Within PBEsol, a lone Au adatom at a step of Ir(100) whose edge runs along a close-packed row is found to have an energy change for attachment to the step from the lower terrace, relative to the terrace site of -0.192 eV.
SiH3/IrSi(011) (b < a < c setting, Si-terminated) with 5.7 F/nm² preadsorbed (1.57 nm² cell) was studied in rev-vdW-DF2 (remark: this method missed its lab check on clean surfaces; the surface itself rearranges; the layer rearranges into a lower form than its reference; an adsorbed state may be short-lived), where its formation energy (reference species: SiH4(g), H2(g)) equals -1.56 eV.
Within HSE06-D3(BJ)//r2SCAN+rVV10, the etch step (*O)3SiF + HF(g) + H2O(g) → (*O)2SiF2 + *OH + H2O(g) (HF breaking the Si-O back bond, with H2O as the proton's relay) on α-cristobalite SiO2(101) surface with 4.9 NH2 groups per nm² (1.63 nm² cell) (remark: the surface is metastable, as it has a lower form) is found to have a theoretical thin-slab energy gap before the reaction step, taking surface states into account of 5.93 eV, a highest occupied level of the slab relative to the vacuum level before reaction of -6.62 eV, an energy of the lowest unoccupied state of the initial slab, referenced to vacuum of -0.69 eV, a theoretical Eg (thin slab with surface states, after the step, any gaseous product desorbed) of 6.05 eV, a slab HOMO energy vs. vacuum after reaction, with any gas-phase product removed of -6.83 eV and a vacuum-aligned lowest unoccupied level of the product slab, free of gaseous products of -0.78 eV.
Within HSE06, a complex of gold on a lattice site and selenium on a lattice site in silicon-I (charge +1, spin 1, about C3v symmetry, nucleus: Si with 4 Si at 2.35 to 2.36 Å, 5.92 Å from the atom with the most spin, mean of 6 alike) (remark: the ground state is unsure; the isotropic part lacks core polarization) is found to have an eigenvalue of A(²⁹Si) closest to zero of -8.43 MHz, a ²⁹Si A-tensor principal component of second-largest magnitude of -8.73 MHz and a largest-magnitude principal component of A(²⁹Si) of -15.6 MHz.
Within r2SCAN-D4/SMD//B3LYP-D4, the aqueous cleavage of the Ti-N bond of Ti(OH)3-NHTi(OH)3 (a cluster model of the oxidised surface of a nitride of Ti) by H3PO4 (3 further explicit waters, etchant at 1 mol/L, a path on which the metal first binds the new group) (remark: this method missed its lab check; rough, as its top isn't a saddle; the metal has fewer neighbors than in many solids, so may react far more easily than its film; the metal may hold too few waters; ωB97M-V's barriers on metals are below measured ones; forms with a further bridge, which can be much lower, were left out) is found to have a Δ‡G at 25 °C (greatest increase from the reactants or any preceding local minimum) of 48.0 kJ mol⁻¹ and a log10 of the per-bond transition state theory rate in s⁻¹ at 25 °C in 1 M etchant of 4.4.
Within r2SCAN, Bi at the Σ3 (111)[1-10] symmetric tilt grain boundary in bcc Mo (one solute atom per 0.69 nm²) (remark: this method missed its lab check) is found to have a segregation energy at the most stable site, relative to a substitutional site in bulk Mo (negative = favorable segregation) of -1.76 eV.
the first intermediate in the aqueous cleavage of the Si-Si bond of Si(SiH3)F2-SiH3 (a cluster model of silicon) by water (6 further explicit waters, in pure water, associative path; at this point: adduct) was studied in ωB97M-V/SMD//B3LYP-D4, where its Wiberg bond index of the Si–Si bond to the leaving group equals 0.92, its IAO charge on the central Si atom equals 1.16 e, its IAO atomic charge on the departing Si atom equals 0.31 e and its new-bond Si–O Wiberg index equals 0.66.
Within HSE06 ΔSCF on r2SCAN geometries, a complex of a lanthanum-for-aluminum substitution and a zirconium-for-aluminum substitution in alpha-alumina (No. 167) (charge +1, atom: O with 3 Al at 1.85 to 2.02 Å and 1 Zr at 2.01 Å, 2.0 Å from the defect) (remark: such values missed their lab check) is found to have a binding-energy shift of the O 1s photoemission peak from its position in the defect-free material of 0.44 eV.
the aqueous cleavage of the Ti-N bond of Ti(NH2)3-NHTi(NH2)3 (a cluster model of a nitrogen-rich nitride of Ti) by H2O2 (keeping its O-O bond) (3 further explicit waters, etchant at 1 mol/L, a path on which the metal first binds the new group) was studied in PBE0-D3(BJ)/SMD//B3LYP-D4 (remark: this method missed its lab check; includes the metal's uptake of water; the metal may hold too few waters; forms with a further bridge, which can be much lower, were left out), where its fourth transition-state free energy with respect to infinitely separated reactants (titanium–nitrogen bond cleavage, 25 °C) equals -419.9 kJ mol⁻¹.
A Ti atom (bonded to 4 I, and to 2 Si and 2 Ti of the surface) of intact adsorbed TiI4 on bare, unpassivated (001) surface of the C54 polymorph of TiSi2 (coverage 0.64 per nm²) was studied in r2SCAN ΔSCF on r2SCAN+rVV10 geometries (remark: its lab check passed, but had no case like this; the thin slab distorts; the surface is metastable, as it has a lower form; partly dissociated, with a bond stretched by over 18%; less sure for a transition metal in a compound), where its XPS chemical shift of Ti 2p3/2 from the substrate component equals 0.94 eV, its Ti 2p3/2 XPS shift due to initial-state effects, measured from the substrate's own peak equals 1.35 eV and its Ti 2p3/2 core-level shift from the substrate line (final-state part only) equals -0.41 eV.
SiCl4* dissociating into SiCl3* and Cl* on Ru/Si-terminated RuSi (CsCl type) (110) precovered with 3.1 PF3 per square nanometre (0.97 nm² cell) was studied in r2SCAN+rVV10//rev-vdW-DF2 (remark: the same calculation in rev-vdW-DF2 missed its lab check on clean surfaces' barriers; DFT didn't follow the whole path; the clean surface's value is doubtful), where its transition-state destabilization relative to the clean surface, both energies referenced to the gas (positive = less stable) equals 0.27 eV.
A surface Pd atom (bonded to 9 Pd, and to O of the adsorbate; level with the adsorbate-free surface's top heavy atom; one of 6 alike) beside reacted O3 (split into O2 (on Pd) and O (on Pd)) on adsorbate-free Pd(111) (coverage 0.95 per nm²) was studied in RPBE ΔSCF on r2SCAN+rVV10 geometries (remark: other products may be lower), where its Pd 3d5/2 binding energy (referenced to the Fermi level, calibrated to one measured line) equals 335.45 eV and its XPS chemical shift of Pd 3d5/2 from the substrate component equals 0.36 eV.